formula & space group & theory & remark & result \\
\hline
HfMnCo$_2$ & Fm$\bar{3}$m, no. 225 & r²SCAN & - & elastic constant (C11) 246 GPa; elastic constant (C12) 127 GPa; elastic constant (C44) 102 GPa \\
CsKTe$_5$ & Cm, no. 8 & r²SCAN+rVV10 & - & elastic constant (C44) 6.4 GPa; elastic constant (C55) 12.9 GPa; elastic constant (C66) 13.1 GPa; elastic constant (C15) -4.8 GPa; elastic constant (C25) -5.2 GPa; elastic constant (C35) 4.0 GPa \\
La$_6$PdAg & I4/mmm, no. 139 & r²SCAN & - & elastic constant (C11) 49.9 GPa; elastic constant (C12) 30.4 GPa; elastic constant (C13) 26.6 GPa; elastic constant (C33) 49.1 GPa; elastic constant (C44) 19.4 GPa; elastic constant (C66) 21.9 GPa \\
LiGaMo2O8 & P-1 & r²SCAN & - & elastic constant (C45) -4.3 GPa; elastic constant (C46) -4.9 GPa; elastic constant (C56) 2.7 GPa \\
CrNbSe$_4$ & P2/m, no. 10 & r²SCAN+rVV10 & - & elastic constant (C11) 105 GPa; elastic constant (C12) 20.4 GPa; elastic constant (C13) 11.8 GPa; elastic constant (C22) 101 GPa; elastic constant (C23) 14.1 GPa; elastic constant (C33) 41.5 GPa \\
HoFe2Si2 & I4/mmm & r²SCAN & - & elastic constant (C11) 193 GPa; elastic constant (C12) 115 GPa; elastic constant (C13) 83.7 GPa; elastic constant (C33) 253 GPa; elastic constant (C44) 78.9 GPa; elastic constant (C66) 104 GPa \\
Y$_3$P$_2$S & Immm, no. 71 & r²SCAN & - & elastic constant (C11) 176 GPa; elastic constant (C12) 29.5 GPa; elastic constant (C13) 72.9 GPa; elastic constant (C22) 226 GPa; elastic constant (C23) 29.3 GPa; elastic constant (C33) 173 GPa \\
YbCr$_4$Al$_8$ & I4/mmm, no. 139 & r²SCAN & - & elastic constant (C11) 222 GPa; elastic constant (C12) 23.0 GPa; elastic constant (C13) 37.8 GPa; elastic constant (C33) 171 GPa; elastic constant (C44) 84.4 GPa; elastic constant (C66) 66.6 GPa \\
MoO8TiY2 & I-4 & r²SCAN & elastically unstable & elastic constant (C11) 253 GPa; elastic constant (C12) 128 GPa; elastic constant (C13) 85.6 GPa; elastic constant (C33) 222 GPa; elastic constant (C44) 36.3 GPa; elastic constant (C66) 13.1 GPa \\
WFe6Al5 & Cmmm & r²SCAN & - & elastic constant (C44) 138 GPa; elastic constant (C55) 130 GPa; elastic constant (C66) 56.9 GPa \\
Cu$_3$MgV$_4$O$_{14}$ & P1, no. 1 & r²SCAN & - & elastic constant (C24) -14.3 GPa; elastic constant (C25) 2.5 GPa; elastic constant (C26) -19.9 GPa; elastic constant (C34) -27.3 GPa; elastic constant (C35) -24.1 GPa; elastic constant (C36) -17.8 GPa \\
Rb$_5$SiAs$_3$ & Pnma, no. 62 & r²SCAN+rVV10 & - & elastic constant (C44) 10.1 GPa; elastic constant (C55) 7.7 GPa; elastic constant (C66) 11.0 GPa \\